DFT results

Within revPBE, the trigonal Al6SbAs5(10-10) surface [P31m] (film thickness 18.3 Å) (remark: doubtful: it includes the strain energy of another functional's geometry) is found to have a surface energy of 0.54 J m⁻².
Within DFT-PBEsol, the (010) surface of CrTiHfN3 [Imm2] (4.3 Å film) is found to have a surface energy of 1.35 J m⁻².
The (0001) surface of hcp Y [P63/mmc] (16.7 Å film) was studied in SevenNet-0 (machine-learned potential), where its surface energy equals 0.55 J m⁻².
the CsCl-type CoFe(110) surface (film thickness 11.9 Å) was studied in DFT-r2SCAN (remark: doubtful: it includes the strain energy of another functional's geometry), where its surface energy equals 2.63 J m⁻².
Within MEAM (force field), the beta-cobalt metal(001) surface (film thickness 5.2 Å) is found to have a surface energy of 2.15 J m⁻². When Co (Fm-3m) is measured, the mean surface energy is 1.95 J/m² (solid-vapour, near melting point).
Within DFT-PBEsol, the rhombohedral Mg4InSb(11-20) surface [R-3m] (film thickness 9.5 Å) is found to have a surface energy of 0.60 J m⁻².
the monoclinic CoCu(100) surface [C2/m] (film thickness 4.0 Å) was studied in AM05 (remark: doubtful: it includes the strain energy of another functional's geometry), where its surface energy equals 2.43 J m⁻².
A (001) slab of cubic gold (Au) [Fm-3m] (film thickness 10.2 Å) was studied in DFT-PBEsol, where its surface energy equals 1.20 J m⁻². Experimentally, Au (Fm-3m) has a mean surface energy of 1.41 J/m² (at melting point, in vacuum, zero creep).
Within rSCAN, the orthorhombic W2MoSi6(001) surface [C222] (film thickness 13.3 Å) (remark: doubtful: it includes the strain energy of another functional's geometry) is found to have a surface energy of 2.09 J m⁻².
Within vdW-DF, the (001) surface of η-AuSn4 [Ccce] (9.8 Å film) is found to have a surface energy of 0.45 J m⁻².
the β-lutetium disilicate(110) surface (film thickness 15.9 Å) was studied in PW91 (remark: doubtful: it includes the strain energy of another functional's geometry), where its surface energy equals 1.07 J m⁻².
Within DFT-PBE, the ferroelectric orthorhombic hafnium(IV) oxide(100) surface (film thickness 10.4 Å) (remark: doubtful: it includes the strain energy of another functional's geometry) is found to have a surface energy of 1.26 J m⁻².
Within DFT-PBE, the (10-10) surface of dhcp Pd [P63/mmc] (9.5 Å film) (remark: doubtful: it includes the strain energy of another functional's geometry) is found to have a surface energy of 1.40 J m⁻². In the lab, Pd (fcc, Fm-3m) shows a mean surface energy of 2.1 J/m².
Within DFT-PBEsol, the (111) surface of Pt3Al [Pm-3m] (6.7 Å film) is found to have a surface energy of 1.98 J m⁻².
the rhombohedral GaAl4Sb5(11-20) surface [R3m] (film thickness 4.3 Å) was studied in MACE-MPA-0+D3(BJ) (machine-learned potential), where its surface energy equals 0.65 J m⁻².
Within DFT-PBE, a (111) slab of cubic elemental iron (Fe) [Fm-3m] (film thickness 15.7 Å) (remark: doubtful) is found to have a surface energy of 2.73 J m⁻². Experimentally, Fe (Im-3m) has a mean surface energy of 2.17 J/m².
Within MACE-MPA-0 (machine-learned potential), the trigonal LiCuSn2(11-20) surface [P-3m1] (film thickness 8.5 Å) is found to have a surface energy of 0.57 J m⁻².
Within PBE+D3(BJ), the rhombohedral Si2CGe(11-20) surface [R3m] (film thickness 6.8 Å) (remark: doubtful: it includes the strain energy of another functional's geometry) is found to have a surface energy of 0.75 J m⁻².
The (10-10) surface of hexagonal FeGe [P6/mmm] (5.7 Å film) was studied in SevenNet-0 (machine-learned potential), where its surface energy equals 1.49 J m⁻².
the tetragonal Hf2RuNi(110) surface [P4/mmm] (film thickness 8.9 Å) was studied in DFT-PBEsol, where its surface energy equals 2.00 J m⁻².
the wurtzite indium monoantimonide(11-20) surface [P6_3mc] (film thickness 9.2 Å) was studied in DFT-PBE (remark: doubtful: it includes the strain energy of another functional's geometry), where its surface energy equals 0.29 J m⁻².
Within PET-MAD-S 1.6 (machine-learned potential), the (110) surface of half-Heusler LiCdAs [F-43m] (11.2 Å film) is found to have a surface energy of 0.60 J m⁻².
Within DFT (LDA), the monoclinic Ga4AlAs5(010) surface [Cm] (film thickness 8.0 Å) is found to have a surface energy of 0.81 J m⁻².
the rutile-type zirconium(IV) oxide(001) surface (film thickness 8.1 Å) was studied in DFT-PBEsol, where its surface energy equals 1.96 J m⁻². When ZrO2 (monoclinic, P21/c) is measured, the mean surface energy is 3.4 J/m² (surface enthalpy, anhydrous surface, averaged over facets, calorimetry on nanoparticles).
Within DFT-PBEsol, the orthorhombic Sn2F3I(110) surface [Cmcm] (film thickness 4.1 Å) is found to have a surface energy of 0.14 J m⁻².
Within MACE-MPA-0 (machine-learned potential), the (100) surface of Sr2RuNbO6 [I4/m] (11.1 Å film) is found to have a surface energy of 1.05 J m⁻².
Within DFT (LDA), the hexagonal SrGaAl(11-20) surface [P-6m2] (film thickness 10.9 Å) (remark: doubtful: it includes the strain energy of another functional's geometry) is found to have a surface energy of 1.23 J m⁻².
A (111) slab of cuprite (red copper oxide) (film thickness 10.0 Å) was studied in rigid-ion Morse (force field), where its surface energy equals 0.72 J m⁻².
the monoclinic IrCoGeSi(100) surface [P2_1] (film thickness 4.6 Å) was studied in DFT-PBE, where its surface energy equals 1.43 J m⁻².
Within PBE+D3(BJ), the orthorhombic Ag3Sb(100) surface [Pmmn] (film thickness 12.0 Å) (remark: doubtful: it includes the strain energy of another functional's geometry) is found to have a surface energy of 0.97 J m⁻².
the monoclinic Ni3In2Sb2(010) surface [Cm] (film thickness 10.2 Å) was studied in DFT-PBE, where its surface energy equals 0.92 J m⁻².
Within DFT-PBE, the cubic Li2AgCd(110) surface [F-43m] (film thickness 9.1 Å) (remark: doubtful: it includes the strain energy of another functional's geometry) is found to have a surface energy of 0.75 J m⁻².